Compound	Space group	Case	Theory	Result
CrAu5	Cmmm	cobalt-on-chromium substitution, 1 out of 4	r2SCAN+rVV10	electronic density of states near the Fermi level (within about 0.4 eV) 0.349 states/eV per atom; spin polarization around the Fermi energy 3.24 %; total spin moment per cell 2.285 Bohr magnetons; largest single-site spin moment (m_max) 3.913 Bohr magnetons
Ta2Mo2S5Se3	P3m1	antimony-on-tantalum substitution (next to 3 S and 3 Se), 1 out of 6	r2SCAN+rVV10	electronic density of states near the Fermi level (within about 0.4 eV) 0.315 states/eV per atom